Computed values

[HSE06+rVV10 on r²SCAN+rVV10 geometries] one Sb atom on free-standing monolayer 1T-PtSe2 with one Se vacancy in the upper face, where it lands from above, in a periodic sheet of 47 atoms: E_HOMO vs. vacuum level on the side with the atom = -5.73 eV, LUMO energy relative to the vacuum level on the atom's side = -5.37 eV